Simulation summary

Within r2SCAN+rVV10, the reaction AlMe2Cl → AlMeCl* + Me* (dissociative adsorption) on bare monoclinic HfO2(-111) (1.31 nm² cell) (remark: not checked against measurements) is found to have an adsorption energy before reaction (negative if bound) of -2.98 eV and a reaction energy (from the separated reactants to the product, at the best site found) of -2.57 eV.

The complex formed by a C-on-N substitution and a C-on-N substitution (CN–CN) in wurtzite aluminum nitride (in its lowest form at each charge) was studied in hybrid DFT (HSE06) (remark: the spin is unsure; not checked against measurements), where its transition level above the valence band top at a hydrostatic volume change of -1.5% (+2/0) equals 1.364 eV, its transition level above the valence band top at a hydrostatic volume change of +1.5% (+2/0) equals 1.488 eV, its transition level above the valence band top at -2% biaxial strain in the (001) plane (+2/0) equals 1.615 eV, its transition level above the valence band top at +2% biaxial strain in the (001) plane (+2/0) equals 1.297 eV, its transition level above the valence band top at -1% strain under uniaxial stress along [100] in the most favourable orientation (+2/0) equals 1.473 eV and its transition level above the valence band top at +1% strain under uniaxial stress along [100] in the most favourable orientation (+2/0) equals 1.399 eV.